## Cs2NaVO4 (Cmc21)
PBE results
ΔH<sub>f</sub>: -2.16 eV per atom

## CaCu<sub>3</sub>Ge<sub>4</sub>O<sub>12</sub> (Im-3)
PBE results
ΔH<sub>f</sub>: -1.38 eV per atom

## MnO<sub>4</sub>Ti (I4<sub>1</sub>/a)
r2SCAN+U results
ΔH<sub>f</sub>: -2.55 eV per atom

## BrCN (Pmmn)
HSE06+D3 results
ΔH<sub>f</sub>: 0.53 eV per atom
measured: formation enthalpy = 32.5 kcal/mol (298 K, alkaline hydrolysis calorimetry)

## FeCl<sub>2</sub>·2H<sub>2</sub>O (Cm)
r2SCAN+U+rVV10 results
ΔH<sub>f</sub>: -1.11 eV per atom
measured: FeCl2(H2O)2 (C2/m): formation enthalpy = -953.1 kJ/mol (298 K)

## RbAu4Pb (F-43m)
r²SCAN results
ΔH<sub>f</sub>: -0.07 eV per atom

## F<sub>2</sub>Hg (Cmce)
r²SCAN results
ΔH<sub>f</sub>: -1.57 eV per atom
measured: F2Hg (Fm-3m): formation enthalpy = -100 kcal/mol (298 K)

## ClCr<sub>2</sub>CuSe<sub>2</sub>Te (P4<sub>1</sub>)
r²SCAN results
ΔH<sub>f</sub>: -0.72 eV per atom

## Ni3GaSb (P-6m2)
r²SCAN results
ΔH<sub>f</sub>: -0.31 eV per atom

## F<sub>2</sub>Mn (I4<sub>1</sub>/amd)
r2SCAN+U+rVV10 results
ΔH<sub>f</sub>: -2.89 eV per atom
measured: F2Mn (P42/mnm): formation enthalpy = -803 kJ/mol (298 K)

## Br<sub>2</sub>O<sub>3</sub>Si<sub>2</sub> (Ccc2)
r2SCAN+rVV10 results
ΔH<sub>f</sub>: -2.24 eV per atom

## La<sub>2</sub>PtSi<sub>3</sub> (Fmmm)
r²SCAN results
ΔH<sub>f</sub>: -1.10 eV per atom

## CrNaTe<sub>2</sub> (R-3m)
PBE results
ΔH<sub>f</sub>: -0.50 eV per atom

## Pt (Fm-3m)
r²SCAN results
ΔH<sub>f</sub>: 0.00 eV per atom

## Cs3K2Ni3F11 (P4mm)
r2SCAN+U results
ΔH<sub>f</sub>: -2.69 eV per atom

## NbNiTe<sub>2</sub> (Pmna)
r2SCAN+rVV10 results
ΔH<sub>f</sub>: -0.49 eV per atom

## S<sub>4</sub>ScTi<sub>4</sub> (Cm)
r²SCAN results
ΔH<sub>f</sub>: -1.47 eV per atom

## K2NiF4-type Eu<sub>2</sub>O<sub>4</sub>Ti
PBE results
ΔH<sub>f</sub>: -3.07 eV per atom

## beta-BeH<sub>2</sub>O<sub>2</sub>
r²SCAN results
ΔH<sub>f</sub>: -1.82 eV per atom
measured: formation enthalpy = -904 kJ/mol (298 K)

## CsF<sub>4</sub>Mo (P4/mmm)
r²SCAN results
ΔH<sub>f</sub>: -2.78 eV per atom

## K<sub>2</sub>O<sub>4</sub>W (C2/m)
r²SCAN results
ΔH<sub>f</sub>: -2.37 eV per atom
measured: formation enthalpy = -1581.6 kJ/mol (monoclinic, 298 K)

## O<sub>11</sub>Si<sub>2</sub>V<sub>4</sub> (P1)
PBE+U results
ΔH<sub>f</sub>: -2.66 eV per atom

## CCl<sub>2</sub>NSc<sub>3</sub> (P2/m)
r2SCAN+rVV10 results
ΔH<sub>f</sub>: -1.94 eV per atom

## NiO<sub>6</sub>SrTe (P312)
r2SCAN+U results
ΔH<sub>f</sub>: -1.66 eV per atom